| formula | case | functional | remark | gain in potential energy (at 1.2 fs) [eV] | gain in potential energy (at 7.1 fs) [eV] | gain in potential energy (at 13 fs) [eV] | gain in potential energy (at 18.9 fs) [eV] | gain in potential energy (at 26.2 fs) [eV] | gain in potential energy (at 30.2 fs) [eV] |
|---|---|---|---|---|---|---|---|---|---|
| rearranged form of bare monoclinic HfO2(001) | one impact of a neutral 25 eV Ar atom, incident along the normal, aimed at a point 0.1 Å from the highest Hf atom, on a line that passes 1.72 Å from O at the top and 0.10 Å from Hf 0.9 Å below the top, slab at 0 K, depths below the host's highest atom, negative above it | r2SCAN molecular dynamics | one trajectory, not a mean | -0.02 | -0.04 | 0.07 | 1.10 | 11.39 | 20.30 |